gaseous Mo(EtCp)2H, name: bis(ethylcyclopentadienyl)hydridomolybdenum / ωB97M-V//ωB97X-D3(BJ) (remark: not checked against measurements; a ground state's spin is unsure) / first adiabatic ionization energy 5.81 eV
gaseous ZnEt(CF3), name: ethyl(trifluoromethyl)zinc / PBE0-D3(BJ)//ωB97X-D3(BJ) (remark: not checked against measurements) / first adiabatic ionization energy 8.95 eV / adiabatic electron affinity Eea 0.20 eV / vertical detachment energy (VDE) of the anion 1.16 eV
gaseous SiHF2, name: difluorosilyl radical / CCSD(T)//ωB97X-D3(BJ) / first adiabatic ionization energy 8.35 eV / adiabatic electron affinity Eea 1.71 eV
gaseous Ta(OMe), name: methoxotantalum / ωB97M-V//ωB97X-D3(BJ) (remark: not checked against measurements; a ground state's spin is unsure) / first adiabatic ionization energy 6.65 eV
gaseous Ru(OMe)2, name: dimethoxoruthenium / CCSD(T)//ωB97X-D3(BJ) (remark: not checked against measurements; a large triples correction; a ground state's spin is unsure) / first adiabatic ionization energy 7.54 eV
gaseous SiCl(OH2), name: aquachlorosilicon / ωB97M-V//ωB97X-D3(BJ) (remark: not checked against measurements) / first adiabatic ionization energy 6.07 eV
gaseous SiCl(OMe2), name: chloro(dimethyl ether)silicon / ωB97M-V//ωB97X-D3(BJ) (remark: not checked against measurements) / first adiabatic ionization energy 5.70 eV
gaseous PF3, name: phosphorus trifluoride / r2SCAN-D4//ωB97X-D3(BJ) (remark: not checked against measurements) / first adiabatic ionization energy 11.02 eV
gaseous NCl2Br, name: bromodichloroamine / CCSD(T)//ωB97X-D3(BJ) (remark: not checked against measurements) / first adiabatic ionization energy 9.49 eV / vertical electron affinity 1.22 eV / adiabatic electron affinity (AEA) with a strongly stretched anion geometry 2.44 eV / vertical detachment energy (VDE) of the highly stretched anion 3.34 eV
gaseous RuI3, name: ruthenium triiodide / ωB97M-V//ωB97X-D3(BJ) (remark: not checked against measurements; a ground state's spin is unsure) / first adiabatic ionization energy 8.71 eV
gaseous CF2=C=CF2, name: tetrafluoroallene / r2SCAN-D4//ωB97X-D3(BJ) / first adiabatic ionization energy 9.73 eV
gaseous V(NH2)3, name: triamidovanadium / B2GP-PLYP-D3(BJ)//ωB97X-D3(BJ) (remark: not checked against measurements) / first adiabatic ionization energy 6.70 eV / adiabatic electron affinity Eea 0.47 eV / vertical detachment energy (VDE) of the anion 0.95 eV